DFT results

compound  symmetry  case  method  remark  extinction coefficient at 589 nm
C15 Cr2Nb  Fd-3m  -  DFT-r2SCAN  doubtful: two programs disagree under PBEsol  4.532
BaSrCd2Bi2H2  P4mm  1 + 1 superlattice  DFT-HSE06  doubtful  0.624